Calculated properties

With HSE06, we obtain for RbSr(BH4)3 (space group Pna2_1) a calculated minimum direct energy gap of 7.15 eV and a calculated band gap with SOC of 7.15 eV.
Calculations on TlMgNpCl6 (space group P-31c) with HSE06 yield a calculated minimum direct energy gap of 3.87 eV.
Calculations on Fr2LiMoBr6 (space group Fm-3m) with HSE06 yield a calculated minimum direct energy gap of 2.98 eV.
With r2SCAN+rVV10, we obtain for RbPdPaTe3 (space group Cmcm) a calculated minimum direct energy gap of 0.61 eV and a calculated band gap with SOC of 0.29 eV.
With r2SCAN, we obtain for AgBiSeF2 (space group Cmcm) a calculated minimum direct energy gap of 2.45 eV and a calculated band gap with SOC of 1.90 eV.
Calculations on C6H18O6OsP3S6 (space group C2/c) with r2SCAN+rVV10 yield a calculated minimum direct energy gap of 0.68 eV and a calculated band gap with SOC of 0.68 eV.
With r2SCAN+rVV10, we obtain for C17H15N3S2 (space group P-1) a calculated minimum direct energy gap of 2.99 eV.
With HSE06, we obtain for K3HgMn2Cl9 (space group P-3m1) a calculated minimum direct energy gap of 2.86 eV and a calculated band gap with SOC of 2.80 eV.
With r2SCAN, we obtain for TbAlTeO6 (space group P312) (remark: 4f levels left out) a calculated minimum direct energy gap of 4.62 eV, a calculated band gap with SOC of 4.32 eV and a calculated lowest direct energy gap with spin–orbit effects of 4.62 eV.
With HSE06, we obtain for CaP4O11 (space group Cmce) a calculated minimum direct energy gap of 7.41 eV and a calculated band gap with SOC of 7.41 eV.
Calculations on Ba2CaMg3F12 (space group R-3m) with HSE06 yield a calculated minimum direct energy gap of 8.95 eV and a calculated band gap with SOC of 8.88 eV.
Calculations on Rb3Y3SnS8 (space group R-3m) with HSE06 yield a calculated minimum direct energy gap of 1.64 eV, a calculated band gap with SOC of 1.60 eV and a calculated lowest direct energy gap with spin–orbit effects of 1.60 eV.
With HSE06, we obtain for BiInMoO6 (space group P-31c) a calculated minimum direct energy gap of 1.98 eV, a calculated band gap with SOC of 1.53 eV and a calculated lowest direct energy gap with spin–orbit effects of 1.90 eV.
With HSE06, we obtain for potassium neodymium tungstate (space group C2/m) (remark: 4f levels left out) a calculated minimum direct energy gap of 5.19 eV, a calculated band gap with SOC of 5.11 eV and a calculated lowest direct energy gap with spin–orbit effects of 5.12 eV.
With r2SCAN+rVV10, we obtain for C5H9N3O2 (space group P2_1/c) a calculated minimum direct energy gap of 4.63 eV.
With r2SCAN, we obtain for rubidium metatitanate (space group Cmcm) a calculated minimum direct energy gap of 4.03 eV.